Calculated properties

| Crystal | Space group | Case | Method | Remark | Result |
|---|---|---|---|---|---|
| Sc5Si2Sb | Fmmm | neutral Si-on-Sb antisite, 32-atom cell, from the pure elements | PET-MAD-S 1.6 (machine-learned potential) | - | defect formation enthalpy ΔH<sub>f</sub> 1.0 eV |
| Mg<sub>2</sub>Y<sub>3</sub>Ag | P4/mmm | - | r2SCAN | - | D(E) averaged from about 0.4 eV below to about 0.4 eV above E<sub>F</sub> 0.875 states/eV per atom |
| Ti2GaN | P63/mmc | Ni substituting for Ga, 1 in 8 | PET-OMat-S (machine-learned potential) | - | substitution energy E<sub>sub</sub> 1.1 eV |
| Pb<sub>2</sub>SnSeTe<sub>2</sub>(11-20) surface | P3m1 | t<sub>film</sub> = 4.4 Å | HSE06 | - | E<sub>vac</sub> − E<sub>CBM</sub> 3.3 eV |
| RbKMgH<sub>4</sub> | I4mm | - | r2SCAN | - | mean atomic volume 17 Å3/atom |
| Ta2Si | I4/mcm | Mn substituting for Si, 1 in 8 | r2SCAN | - | D(E) averaged from about 0.4 eV below to about 0.4 eV above E<sub>F</sub> 0.568 states/eV per atom |
| La3PSe2 | C2/m | (010) surface, 12.7 Å film | r2SCAN | - | D(E) averaged from about 0.2 eV below to about 0.2 eV above E<sub>F</sub> 0.514 states/eV per atom |
| 2H-copper(I) aluminate | P6<sub>3</sub>/mmc | point defect Ti<sub>Al</sub>, on 1 of 18 sublattice sites | HISS | doubtful | calculated largest E<sub>g</sub> near the Fermi energy 3.790 eV |
| GaAlS2Se | Cm | (010) surface, 11.2 Å film | r2SCAN | - | E<sub>vac</sub> − E<sub>CBM</sub> 4.0 eV |
| ZrRuFeSn(110) surface | F-43m | t<sub>film</sub> = 6.7 Å | r2SCAN | - | surface energy 1.7 J/m² |
| Mg4CeNdSi4 | I4/mmm | - | HSE06 | - | D(E) averaged from about 0.4 eV below to about 0.4 eV above E<sub>F</sub> 0.269 states/eV per atom; degree of spin polarisation around E<sub>F</sub> 2.90 %; largest single-site spin moment (m<sub>max</sub>) 3.042 Bohr magnetons |
| TiVAs(100) surface | P4/nmm | t<sub>film</sub> = 8.9 Å | PBEsol | - | D(E) averaged from about 0.2 eV below to about 0.2 eV above E<sub>F</sub> 0.878 states/eV per atom |
| Ge<sub>2</sub>Si<sub>5</sub>C | P3m1 | point defect Ga<sub>Si</sub> (site 3 of 5), on 1 of 20 sublattice sites | PBEsol | - | a 3.701 Å; lattice constant c 12.40 Å; average of the 4 shortest interatomic distances from the doping site 2.383 Å; relative change in volume per atom 0.158 % |
| Pd7Sn4Pb4 | Pm | - | LDA | doubtful: it includes the strain energy of another functional's geometry | energy relative to the composition-weighted average of Pd<sub>7</sub>Sn<sub>8</sub> and Pd<sub>7</sub>Pb<sub>8</sub> in their P2/m forms 15.78 meV/atom |
| MnPbTeO<sub>6</sub> | P312 | - | LDA+U | not the ground state | electron effective mass 0.85 m_e |
| ZnAl4GeN6 | Cm | neutral N vacancy (site 3 of 4), 36-atom cell | PBEsol | - | total magnetization of the cell 1 Bohr magnetons; largest single-site spin moment (m<sub>max</sub>) 0.092 Bohr magnetons |
| Sc<sub>4</sub>PdIn<sub>3</sub>(110) surface | P4/mmm | t<sub>film</sub> = 4.6 Å | SevenNet-l3i5 (machine-learned potential) | - | surface energy 0.7 J/m² |
| Ni2AgCuIn2 | P3m1 | - | HSE06 | - | calculated bandgap energy 0.0 eV |
| TaNi<sub>4</sub>Al<sub>5</sub>(110) surface | P4/mmm | t<sub>film</sub> = 6.0 Å | r2SCAN | - | E<sub>vac</sub> − E<sub>F</sub> 4.7 eV |
| HfNb<sub>2</sub>CN<sub>2</sub> | I4mm | point defect F<sub>C</sub>, on 1 of 5 sublattice sites | r2SCAN | - | a 3.156 Å; lattice constant c 13.84 Å; average of the 6 shortest interatomic distances from the doping site 2.478 Å; relative change in volume per atom 1.641 % |
| LaAu<sub>2</sub>GaSn(100) surface | P4/nmm | t<sub>film</sub> = 4.5 Å | r2SCAN | - | E<sub>vac</sub> − E<sub>F</sub> 3.7 eV |
| Co4NiCu2 | R3m | (11-20) surface, 3.7 Å film | WC | doubtful | degree of spin polarisation around E<sub>F</sub> -71.62 % |
| GeTe2 | I-42d | B substituting for Ge, 1 in 16 | WC | - | calculated energy separation between the highest filled and lowest empty states 0.000 eV |
| Ga<sub>5</sub>Al<sub>3</sub>Se<sub>5</sub>S<sub>3</sub> | P3m1 | - | PET-OMat-S+D3(BJ) (machine-learned potential) | - | G<sub>H</sub> 20.84 GPa; Hill Young's modulus E<sub>H</sub> 51.46 GPa; elastic constant C<sub>11</sub> 103.5 GPa; elastic constant C<sub>12</sub> 25.38 GPa; elastic constant C<sub>13</sub> 8.24 GPa; elastic constant C<sub>33</sub> 38.75 GPa |